{"formula": "the reaction N2H4* → NH2NH* + H* on Mo(110) precovered with 8.0 O per nm²", "case": "1.12 nm² cell", "xc": "harmonic transition-state theory on RPBE//rev-vdW-DF2", "remark": "the barrier may be too high, as the path starts above the reactants' lowest state", "log10 of the forward rate constant in s⁻¹ (200 °C)": 1.4, "log10 of the forward rate constant in s⁻¹ (300 °C)": 3.3, "log10 of the forward rate constant in s⁻¹ (400 °C)": 4.6, "log10 of the backward rate constant in s⁻¹ (300 °C, per site at unit coverages)": -2.3}